| crystal | symmetry | functional | Te–neighbour distance averaged over the 6 closest atoms [angstrom] |
|---|---|---|---|
| Pb6STe5 | C2/m | DFT-HSE06 | 3.245 |